Simulation summary

r2SCAN meta-GGA gives HgTi in P4/mmm a nearest neighbours (Ti–Hg) of 2.96 Å. r2SCAN+U predicts that MoAlZnO4 in Cmcm has a quadrupole coupling size (Al) of 6.22 MHz, a highest NQR line (Al) of 1.83 MHz, a field gradient Vzz (Mo) of -7.54 ×10²¹ V/m², a field gradient's asymmetry (Mo) of 0.38, a quadrupole coupling size (Mo) of 4.01 MHz and a highest NQR line (Mo) of 1.17 MHz. r2SCAN meta-GGA predicts that Sn2Mg6Ba in P4/mmm has a mean Bader basin volume (Ba) of 29.5 Å³, a mean Bader basin volume (Mg) of 18.3 Å³ and a mean Bader basin volume (Sn) of 50.3 Å³. r2SCAN meta-GGA gives Zn4MgBa2Si3 in P-4m2 a formation energy of -0.30 eV/atom. r2SCAN meta-GGA predicts that Al5NiY3 in P-62m has a reflectance (450 nm) of 48 %, a reflectance (550 nm) of 52 %, a reflectance (633 nm) of 56 % and a reflectance (650 nm) of 56 %. r2SCAN meta-GGA predicts that SrCa2Te3O9 in P21 has a hole mass (at 19° from the normal to the bc plane) of 3.0 m_e, a hole mass (along b) of 5.7 m_e and a hole mass (at 19° from c) of 9.1 m_e. r2SCAN+U+rVV10 gives InMnTlBr6 in P-31c an electron density of states mass of 0.83 m_e, an effective density of conduction states at 300 K of 1.9e+19 per cm³, a distance to the next conduction band of its spin of 0.06 eV, a hole mass of 1.3 m_e, a hole density of states mass of 2.2 m_e and an effective density of valence states at 300 K of 8.4e+19 per cm³. r2SCAN meta-GGA predicts that FeLa3 in P-1 has an electrons per atom (filled shells, La 5d) of 2.3, a band centre from the Fermi level (filled shells, La 5d) of -1.42 eV, an electrons per atom (filled shells, La 4f) of 0.2, a band centre from the Fermi level (filled shells, La 4f) of -1.42 eV, an electrons per atom (filled shells, Fe 3d) of 7.0 and a band centre from the Fermi level (filled shells, Fe 3d) of -1.74 eV. r2SCAN+rVV10 predicts that CeBr3F in Pmma has a nearest neighbours (Ce–F) of 2.23 Å and a nearest neighbours (Ce–Br) of 2.83 Å. r2SCAN meta-GGA gives W4ZrY in F-43m a bulk modulus of 197 GPa. r2SCAN+rVV10 predicts that AcBa4S5 in I4/m has a volume of 31.4 Å³/atom. r2SCAN meta-GGA predicts that Li3GdB2O6 in P21/c has a bulk over shear modulus of 1.99, a longitudinal sound speed of 6.06 km/s, a transverse sound speed of 3.32 km/s, a mean sound speed of 3.70 km/s, a Debye temperature of 505 K and a minimum lattice thermal conductivity of 1.5 W/(m K). r2SCAN meta-GGA predicts that Al3Zn3Sc2 in Amm2 has an elastic constant (C44) of 37.9 GPa, an elastic constant (C55) of 42.2 GPa and an elastic constant (C66) of 48.2 GPa. r2SCAN+rVV10 predicts that BaInGeF in P4/nmm has a quadrupole coupling size (In) of 101 MHz, a highest NQR line (In) of 16.8 MHz, a field gradient Vzz (F) of -0.19 ×10²¹ V/m² and a field gradient's asymmetry (F) of 0.00. r2SCAN + spin-orbit coupling predicts that ordered Rb0.5K0.5H in R-3m has a valence spin splitting of 0.00 meV, a valence spin splitting coefficient α of 0.00 eV Å, a conduction spin splitting of 0.00 meV and a conduction spin splitting coefficient α of 0.00 eV Å. r2SCAN meta-GGA gives Rh4Mn3Ti in P4/mmm a largest spin moment within a sphere of 3.93 μB.